With r2SCAN, with faces that a learned potential relaxed and DFT didn't, we obtain for Gadox (Gd2O2S) a formation energy of a 5 nm particle, from slabs that a learned potential relaxed and DFT didn't of -3.277 eV per atom.

With r2SCAN, with faces that a learned potential relaxed and DFT didn't, we obtain for alpha-Li2O a formation energy of a 5 nm particle, from slabs that a learned potential relaxed and DFT didn't of -1.934 eV per atom.

With r2SCAN+rVV10, with faces that a learned potential relaxed and DFT didn't, we obtain for Ba2Pt2BCl2 [I4/mmm, tetragonal] a formation energy of a 5 nm particle, from slabs that a learned potential relaxed and DFT didn't of -1.537 eV per atom.

Calculations on Ca2PtGaC6 [P-6m2, hexagonal] with r2SCAN, with faces that a learned potential relaxed and DFT didn't yield a formation energy of a 5 nm particle, from slabs that a learned potential relaxed and DFT didn't of -0.237 eV per atom.

With r2SCAN, with faces that a learned potential relaxed and DFT didn't, we obtain for Gd2O2Se [P-3m1, trigonal] (face: (0 0 1)) a formation energy of a 5 nm particle, from slabs that a learned potential relaxed and DFT didn't of -3.195 eV per atom.

Calculations on Gd2O2ClF [Amm2, orthorhombic] with r2SCAN, with faces that a learned potential relaxed and DFT didn't yield a formation energy of a 5 nm particle, from slabs that a learned potential relaxed and DFT didn't of -3.615 eV per atom.

Calculations on Ag2PtO2 [P-3m1, trigonal] (face: (0 0 1)) with r2SCAN, with faces that a learned potential relaxed and DFT didn't yield a formation energy of a 5 nm particle, from slabs that a learned potential relaxed and DFT didn't of -0.172 eV per atom.

With r2SCAN, with faces that a learned potential relaxed and DFT didn't, we obtain for Li5Cr3O7 [P21/m] a formation energy of a 5 nm particle, from slabs that a learned potential relaxed and DFT didn't of -2.245 eV per atom.

Calculations on Pd3H2 [P-3m1, trigonal] (face: (0 0 1)) with r2SCAN, with faces that a learned potential relaxed and DFT didn't yield a formation energy of a 5 nm particle, from slabs that a learned potential relaxed and DFT didn't of 0.066 eV per atom.

With r2SCAN, with faces that a learned potential relaxed and DFT didn't, we obtain for Zr2SnH3 [P-3m1] a formation energy of a 5 nm particle, from slabs that a learned potential relaxed and DFT didn't of -0.369 eV per atom.

With r2SCAN, with faces that a learned potential relaxed and DFT didn't, we obtain for Ti2Hg2O [P-3m1] (face: (0 0 1)) a formation energy of a 5 nm particle, from slabs that a learned potential relaxed and DFT didn't of -0.934 eV per atom.

With BEEF-vdW, with faces that a learned potential relaxed and DFT didn't, we obtain for CsNaBe2P2 [P-3m1, trigonal] (face: (0 0 1)) a formation energy of a 5 nm particle, from slabs that a learned potential relaxed and DFT didn't of -0.310 eV per atom.

With r2SCAN, with faces that a learned potential relaxed and DFT didn't, we obtain for Sc2CF2 [P-3m1, trigonal] a formation energy of a 5 nm particle, from slabs that a learned potential relaxed and DFT didn't of -2.628 eV per atom.

With PBE, with faces that a learned potential relaxed and DFT didn't, we obtain for EuIr2B2 [I4/mmm, tetragonal] (face: (0 0 1)) a formation energy of a 5 nm particle, from slabs that a learned potential relaxed and DFT didn't of -0.369 eV per atom.

With r2SCAN, with faces that a learned potential relaxed and DFT didn't, we obtain for CaMgF4 [C2/c, monoclinic] a formation energy of a 5 nm particle, from slabs that a learned potential relaxed and DFT didn't of -3.939 eV per atom.

Calculations on LaGaSb2 [C2221, orthorhombic] with r2SCAN, with faces that a learned potential relaxed and DFT didn't yield a formation energy of a 5 nm particle, from slabs that a learned potential relaxed and DFT didn't of -0.624 eV per atom.

With r2SCAN, with faces that a learned potential relaxed and DFT didn't, we obtain for BaPtF6 [R-3] a formation energy of a 5 nm particle, from slabs that a learned potential relaxed and DFT didn't of -2.616 eV per atom.

With r2SCAN, with faces that a learned potential relaxed and DFT didn't, we obtain for ScInSi [Cmcm, orthorhombic] a formation energy of a 5 nm particle, from slabs that a learned potential relaxed and DFT didn't of -0.325 eV per atom.

With r2SCAN, with faces that a learned potential relaxed and DFT didn't, we obtain for BaMgF4 [Cmc21, orthorhombic] a formation energy of a 5 nm particle, from slabs that a learned potential relaxed and DFT didn't of -3.937 eV per atom.

Calculations on YScGaBr [P3m1, trigonal] (face: (0 0 1)) with r2SCAN, with faces that a learned potential relaxed and DFT didn't yield a formation energy of a 5 nm particle, from slabs that a learned potential relaxed and DFT didn't of -0.690 eV per atom.

With r2SCAN, with faces that a learned potential relaxed and DFT didn't, we obtain for TlNbF6 [R-3, rhombohedral] a formation energy of a 5 nm particle, from slabs that a learned potential relaxed and DFT didn't of -3.078 eV per atom.

Calculations on Pr4Zn2P2O5 [R-3m, rhombohedral] (face: (1 0 15)) with r2SCAN, with faces that a learned potential relaxed and DFT didn't yield a formation energy of a 5 nm particle, from slabs that a learned potential relaxed and DFT didn't of -2.409 eV per atom.

Calculations on NdAuO2 [P63/mmc, hexagonal] with r2SCAN, with faces that a learned potential relaxed and DFT didn't yield a formation energy of a 5 nm particle, from slabs that a learned potential relaxed and DFT didn't of -2.145 eV per atom.

Calculations on GdMnSi [P4/nmm, tetragonal] with r2SCAN, with faces that a learned potential relaxed and DFT didn't yield a formation energy of a 5 nm particle, from slabs that a learned potential relaxed and DFT didn't of -0.422 eV per atom.